First-principles data

We ran r2SCAN on tetragonal Mg2CdZnSe4 (I-42m) (remark: without LO-TO splitting) and found that its highest Γ-point phonon frequency is 292 cm-1. When trigonal MgIr2Sn2 (P-3m1) (biaxial ε∥ = +1.5%, (11-20) plane) is calculated with PBEsol (remark: without LO-TO splitting), the highest Γ-point phonon frequency is 303 cm-1. We ran rVV10 on monoclinic AlSbSe3 (C2/m) (remark: without LO-TO splitting) and found that its highest Γ-point phonon frequency is 350 cm-1. We ran PBEsol on triclinic ZnIn2S2Se2 (P1) (at 2 GPa) (remark: without LO-TO splitting) and found that its highest Γ-point phonon frequency is 319 cm-1. We ran r2SCAN on orthorhombic Sr2Bi2O7 (Imma) (biaxial ε∥ = +1%, (010) plane) (remark: without LO-TO splitting) and found that its highest Γ-point phonon frequency is 667 cm-1. When orthorhombic In4AlPAs4 (Imm2) (at 1.5 GPa) is calculated with r2SCAN (remark: without LO-TO splitting), the highest Γ-point phonon frequency is 360 cm-1. We ran PET-OMat-S (machine-learned potential) on tetragonal Sr2CaGaN3 (P4/mmm) (sheared by +5.4% between the [110] and [001] axes) (remark: without LO-TO splitting) and found that its highest Γ-point phonon frequency is 770 cm-1. When cubic Ca2PdAu (Fm-3m) (ε_biax = +1% in the (110) plane, all other strains zero) is calculated with r2SCAN (remark: without LO-TO splitting), the highest Γ-point phonon frequency is 209 cm-1. When monoclinic CuAgB2S2Se2 (C2) (biaxial ε∥ = +0.8%, (010) plane) is calculated with r2SCAN (remark: without LO-TO splitting), the highest Γ-point phonon frequency is 641 cm-1. We ran PBEsol on tetragonal ordered CdS0.6Se0.4 (I-4m2) (uniaxial strain ε = -1% along [001]) (remark: without LO-TO splitting) and found that its highest Γ-point phonon frequency is 276 cm-1. We ran HSE06 on monoclinic K2SnCd2Te4 (C2/m) (remark: without LO-TO splitting) and found that its highest Γ-point phonon frequency is 164 cm-1. When tetragonal MgAg2Sn (P4/mmm) is calculated with HISS (remark: without LO-TO splitting), the highest Γ-point phonon frequency is 222 cm-1. We ran PET-OMat-S (machine-learned potential) on Y2SnSe (R-3m) (remark: without LO-TO splitting) and found that its highest Γ-point phonon frequency is 175 cm-1. When orthorhombic IrSi2 (Cmce) is calculated with HSE06 (remark: without LO-TO splitting), the highest Γ-point phonon frequency is 483 cm-1. When trigonal Co2SiGe2 (P-3m1) (in the Co2GaGe2 lattice) is calculated with SevenNet-l3i5 (machine-learned potential) (remark: without LO-TO splitting), the highest Γ-point phonon frequency is 296 cm-1. We ran PBEsol on orthorhombic Mg2Cd2HgTe5 (Imm2) (biaxial ε∥ = -1.6%, (100) plane) (remark: without LO-TO splitting) and found that its highest Γ-point phonon frequency is 257 cm-1. When cubic Ir4Mg3In5 (P-43m) is calculated with PET-OMat-S (machine-learned potential) (remark: without LO-TO splitting), the highest Γ-point phonon frequency is 233 cm-1. When K2SnHfSe4 (P2/m) (+2.25% shear strain between [100] and [010]) is calculated with SOGGA (remark: without LO-TO splitting), the highest Γ-point phonon frequency is 183 cm-1. We ran PBEsol on Mg3VO4 (P2/c) (remark: without LO-TO splitting) and found that its highest Γ-point phonon frequency is 577 cm-1. We ran PBEsol on Sn5S3Se2 (Immm) (remark: without LO-TO splitting) and found that its highest Γ-point phonon frequency is 206 cm-1. When monoclinic AgHg2AlSe2S2 (Cm) is calculated with PET-MAD-S 1.6 (machine-learned potential) (remark: without LO-TO splitting), the highest Γ-point phonon frequency is 443 cm-1. When rhombohedral Pb2Zn3S3Se2 (R3m) (in the Hg2Zn3S3Se2 lattice) is calculated with PET-MAD-S 1.6 (machine-learned potential) (remark: without LO-TO splitting), the highest Γ-point phonon frequency is 331 cm-1. We ran PET-OMat-S (machine-learned potential) on orthorhombic Co2Sn3Pb (Fmm2) (at 4 GPa) (remark: without LO-TO splitting) and found that its highest Γ-point phonon frequency is 220 cm-1. We ran r2SCAN on orthorhombic magnesium orthovanadate (Cmce) (uniaxial [001] strain of +3.6%, laterally clamped) (remark: without LO-TO splitting) and found that its highest Γ-point phonon frequency is 913 cm-1.